Simulation summary

r2SCAN + spin-orbit coupling predicts that mobile electrons in GaPt2Ti2Sb (I-42d) (remark: The undoped crystal's own electrons and holes change the coefficient by 10 μV/K or more up to 10¹⁹ per cm³ at 900 K, and the second set's often at heavier doping and lower temperature too. Those values hang on the gap, and on giving electrons and holes the same relaxation time. HSE06 gives these bands a gap of 1.34 eV) has a thermopower at 300 K for a doping level of 1e+18 cm⁻³ of -542 uV/K, a thermopower at 300 K for a doping level of 1e+19 cm⁻³ of -348 uV/K, a thermopower at 300 K for a doping level of 1e+20 cm⁻³ of -175 uV/K and a thermopower at 300 K for a doping level of 1e+21 cm⁻³ of -56 uV/K.